First-principles data

compound & space group & system & method & distance from Cu to O (the 6 nearest O) [Å] & distance from Cu to Ga (the 2 nearest Ga) [Å] \\
\hline
α-Ga2O3 & R-3c & interstitial Cu, charge +1 & r²SCAN & 2.13 & 2.24 \\